First-principles data

| Crystal | Symmetry | Case | Theory | Remark | Result |
|---|---|---|---|---|---|
| NbCu₃S₃Se | R3m, rhombohedral | neutral Vac(S) defect, 32-atom cell, from the pure elements | DFT-r2SCAN | - | energy of formation 4.18 eV |
| Ag₂CaLi₂P₂ | R3̄m, rhombohedral | (112̄0) surface plane, 10.6 Å film | DFT-HSE06 | - | theoretical minimum direct band gap 0.680 eV |
| In₂Ca₂S₅ | P3̄m1, trigonal | 2D sheet, 2 layers | rVV10 | - | directionally averaged hole effective mass (harmonic mean) 0.495 m0 |
| MgS₂ | Pa3̄, cubic | (110) surface plane, 8.6 Å film | PBEsol+D3 | - | ionisation energy 5.20 eV |
| Pt₈AlMg₁₅ | Imm2, orthorhombic | - | DFT-HSE06 | - | D(E) averaged from about 0.4 eV below to about 0.4 eV above EF 0.279 states/eV per atom |
| Mg6Y3ScCo4 | Cm | - | DFT-r2SCAN | - | atomic volume 20.9 Å3/atom |
| In₄AuNi | P4/mmm, tetragonal | neutral Vac(In) defect, 24-atom cell | DFT-r2SCAN | - | average outward breathing displacement of the defect's nearest neighbours -0.049 Å; maximum host-atom displacement 0.358 Å |
| SnMgRbCs | Amm2, orthorhombic | P(Sn) defect (site 1 of 2), 1 in 8 | DFT-r2SCAN | - | lattice parameter a 6.679 Å; lattice constant b 11.75 Å; c 9.124 Å; ⟨dNN⟩ (dopant site, 2-fold coordination) 2.505 Å; lattice volume change on a per-atom basis -2.442 % |
| Ni₅PdPt₄ | P4/mmm, tetragonal | - | EAM (force field) | - | incompressibility 201 GPa |
| SnPb₃Se₄ | I4/mmm, tetragonal | (100) surface plane, 15.2 Å film | HISS | doubtful: it includes the strain energy of another functional's geometry | γ_surf 0.20 J/m² |
| NbHf₃N₄ | R3̄m, rhombohedral | (112̄0) surface plane, 6.3 Å film | DFT-HSE06 | doubtful: it includes the strain energy of another functional's geometry | γ_surf 2.71 J/m² |
| AlLuZnSeTe₃ | P1, triclinic | - | DFT-HSE06 | - | atomic volume 32.8 Å3/atom |
| Sc₆GeTe₅ | C2/m, monoclinic | - | DFT-r2SCAN | - | incompressibility 65 GPa |
| InAu | Pm-3m | - | PBEsol+SOC | - | D(E) averaged from about 0.4 eV below to about 0.4 eV above EF 0.411 states/eV per atom |
| Mo₄W₃Nb₄ | - | thin film exposing the (110) face, about 9 Å thick (on the ordered crystal's own axes), with Ta for the outermost W | DFT-PBEsol | - | theoretical energy band gap 0.00 eV |
| TiTa₃Mg₄N₈ | R3̄m, rhombohedral | O(N) defect (next to 3 Mg, 2 Ta and 1 Ti), 1 in 16 | SevenNet-0 (machine-learned potential) | - | energy of substitution -1.91 eV |